First-principles data

r2SCAN molecular dynamics run on Si(111) surface terminated by one H per top-layer Si, after replacement of 5.2 per nm² of the H by F, one impact of a neutral 25 eV Ar atom, perpendicular incidence, target point 0.1 Å from the highest Si, line 0.10 Å from H lying 1.5 Å above the top and 0.10 Å from Si lying at the top, substrate at 0 K, depth zero at the host's highest atom and negative above it (remark: one trajectory, not a mean) finished: distance from the impinging particle to its closest neighbor after 1.2 fs of simulation time = 2.95 Å, distance from the impinging particle to its closest neighbor after 7.1 fs of simulation time = 2.31 Å, distance from the impinging particle to its closest neighbor after 13 fs of simulation time = 1.74 Å, distance from the impinging particle to its closest neighbor after 19 fs of simulation time = 1.34 Å, distance from the impinging particle to its closest neighbor after 22.2 fs of simulation time = 1.26 Å, distance from the impinging particle to its closest neighbor after 26.6 fs of simulation time = 2.02 Å
r2SCAN molecular dynamics run on monoclinic HfO2(-111) after chlorination, with terminal and bridging Cl densities of 2.3 and 6.9 per nm², one impact of a neutral 50 eV Ar atom, 0° incidence, aimed 0.1 Å from the midpoint of the widest opening between the uppermost atoms, line of flight 0.14 Å from an O atom lying 0.6 Å beneath the top and 1.89 Å from a Hf atom lying 0.1 Å beneath the top, T_slab = 0 K, depths below the topmost host atom (negative above) (remark: one trajectory, not a mean) finished: distance from the impinging particle to its closest neighbor after 0.8 fs of simulation time = 3.69 Å, distance from the impinging particle to its closest neighbor after 5 fs of simulation time = 3.25 Å, distance from the impinging particle to its closest neighbor after 9.2 fs of simulation time = 2.90 Å, distance from the impinging particle to its closest neighbor after 13.4 fs of simulation time = 2.59 Å, distance from the impinging particle to its closest neighbor after 17.7 fs of simulation time = 2.34 Å, distance from the impinging particle to its closest neighbor after 22.2 fs of simulation time = 2.22 Å